Simulation summary

We ran r2SCAN on Al8Ir2W (Immm, no. 71) and found that its computed electronic band gap is 0.00 eV.
When a (11-20)-oriented surface of InScSe2 (R3m, no. 160) (d_slab = 3.8 Å) is calculated with HSE06, the VBM depth below vacuum is 5.90 eV.
We ran LDA on neutral antisite antimony on the phosphorus sublattice (SbP) (site 3 of 4) in Al3Ga3P4Sb2 (Cm, no. 8) (36-site supercell, all Δμ = 0 relative to the elemental phases) (remark: doubtful: it includes the strain energy of another functional's geometry) and found that its E_f is 0.60 eV.
We ran r2SCAN on a (100)-oriented surface of ordered GaAs0.8Sb0.2 (I-4m2, no. 119) (d_slab = 8.1 Å) and found that its γ_surf is 0.65 J m⁻².
When neutral antisite selenium on the sulfur sublattice (SeS) (site 4 of 5) in a sheet of Sn4GeS5Se5 (periodic cell with 30 atoms) is calculated with r2SCAN, the out-of-plane distance between the outermost atoms is 3.372 Å, the mean outward relaxation of the nearest neighbours around the defect is 0.000 Å and the greatest distance moved by any host atom is 0.039 Å.
When NiSc2Mg (P4/mmm, no. 123) is calculated with optPBE-vdW, the DOS near EF (about ±0.4 eV) is 0.823 states/eV per atom.
We ran LDA on Pb3MgS4 (R-3m, no. 166) (remark: doubtful: the gap is so narrow that the bands may be inverted) and found that its mh* (harmonic average over directions) is 0.170 m_0.
We ran PBEsol on a (010)-oriented surface of CuNiYLa (Amm2, no. 38) (d_slab = 11.3 Å) and found that its γ_surf is 1.21 J m⁻².
When gallium on the aluminum site (GaAl) (site 2 of 4) in Al6N5As (R3, no. 146) (1-in-12 replacement) is calculated with r2SCAN, the computed widest DOS gap near the Fermi level EF is 2.603 eV and the computed ε(lowest unoccupied) − ε(highest occupied) is 2.603 eV.
We ran r2SCAN on InMg5 (Cmmm, no. 65) and found that its DOS near EF (about ±0.4 eV) is 0.408 states/eV per atom.
We ran HSE06 on Sn substituting for Zn (site 3 of 4) in Mg3RhZn8 (R3m) (12.5% Sn) (remark: doubtful) and found that its DOS near EF (about ±0.4 eV) is 0.254 states/eV per atom.
We ran r2SCAN on a thin (100)-oriented layer of Rh8V (approx. thickness: 8 Å, orientation: {110} (parent cubic basis), substitution: Ir for outermost Rh) and found that its DOS near EF (about ±0.2 eV) is 1.094 states/eV per atom.
When a neutral vacancy on the tantalum sublattice (VTa) in Al2TaTi5C4 (P-3m1, no. 164) (48-site supercell, all Δμ = 0 relative to the elemental phases) is calculated with SevenNet-l3i5 (machine-learned potential), the E_f is 5.53 eV.
We ran r2SCAN on Mg6CrWN8 (Cm) and found that its computed electronic band gap is 1.65 eV.
We ran OFR2 on Al6Co5 (Immm, no. 71) and found that its DOS near EF (about ±0.4 eV) is 0.435 states/eV per atom.
We ran HSE06 on the (11-20) surface of NiCu5 (P-3m1) (7.5 Å film) and found that its DOS near EF (about ±0.2 eV) is 0.289 states/eV per atom, its spin polarization near EF is 5.67 % and its largest local magnetic moment (spin contribution) is 1.063 μ_B.